Simulation summary

## Ir2Pt [Cmcm]
MS1 results
density of states within about 0.4 eV of the Fermi level: 1.147 states/eV per atom

## cubic CuGaHf₂ [Fm3̄m], Cu-site Co, 25% Co-doped
AM05 results
remark: doubtful: the cells may differ in a second way, such as a distortion that only some of them made, so their differences needn't come from the stated change
density of states within about 0.4 eV of the Fermi level: 0.641 states/eV per atom

## cubic Mn₂O₇Sb₂ [Fd3̄m], neutral Sb on the Mn site, supercell of 44 atoms
r2SCAN results
remark: not the ground state
density of states within about 0.4 eV of the Fermi level: 0.050 states/eV per atom
spin polarisation near the Fermi level: -3.87 %
net spin moment of the cell: 34.97 μB
largest spin moment on one atom: 4.608 μB

## orthorhombic MoN₃Ta₂ [Pmc2₁], neutral N vacancy (next to 5 Ta), supercell of 24 atoms
HISS results
density of states within about 0.4 eV of the Fermi level: 0.394 states/eV per atom

## trigonal Al₂HfPd₃ [P3̄m1]
r2SCAN results
density of states within about 0.4 eV of the Fermi level: 0.432 states/eV per atom

## orthorhombic Al₃Nb₁₂Ti [Pmmm]
PBEsol results
density of states within about 0.4 eV of the Fermi level: 1.131 states/eV per atom

## cubic Ag₅Y [F4̄3m], Ag-site Pt (6-fold site), 1 of 20 replaced
HSEsol results
density of states within about 0.4 eV of the Fermi level: 0.409 states/eV per atom

## trigonal BiCoCuSn [P3m1], neutral Cu vacancy, supercell of 36 atoms
HSEsol results
density of states within about 0.4 eV of the Fermi level: 0.453 states/eV per atom

## trigonal Mo₃NbSe₆Te₂ [P3m1], neutral Se vacancy (site 3 of 6), supercell of 36 atoms
MS-B86bl results
density of states within about 0.4 eV of the Fermi level: 0.319 states/eV per atom

## monoclinic CoGe₂Ni₇Si₂ [Pm], Si-site Ga (next to 10 Ni), 1 of 4 replaced
HSE06 results
density of states within about 0.4 eV of the Fermi level: 0.248 states/eV per atom

## rhombohedral Al₃HfNi₄ [R3̄m], Al-site Pb (8-fold site), 1 of 12 replaced
SOGGA results
density of states within about 0.4 eV of the Fermi level: 0.504 states/eV per atom

## LaPdAuSn2 [P-1], neutral La-on-Pd antisite, 30-atom cell
r2SCAN results
density of states within about 0.4 eV of the Fermi level: 0.423 states/eV per atom